DFT results

[r2SCAN meta-GGA] Ti substituting for Co at the B20 CoSi(001)/O-terminated α-quartz SiO2(0001) coincidence interface, one solute atom per 1.54 nm², matched at 8:7 surface cells, rotated by 0°, SiO2 strained by 2.9% and 1.8% (remark: not checked against measurements; an idealized interface, with no sites tried inside the SiO2; the partner has distorted; r2SCAN probably overstates its magnetism; the host has moments that may be an artifact; the interface was relaxed in a higher electronic state): solute segregation energy to the energetically preferred site from a substitutional site in bulk CoSi (negative if bound) = -2.59 eV